DFT results

* C$_{11}$H$_{19}$NO (space group P-1, triclinic): r2SCAN+rVV10 mean electron mass 2.40 electron masses
* La$_{3}$PdAl$_{3}$Ge$_{2}$ (lanthanum palladium aluminum germanide) (space group P-62m, hexagonal): r2SCAN resistivity times mean free path along worst axis 29.9 ×10⁻¹⁶ Ω m²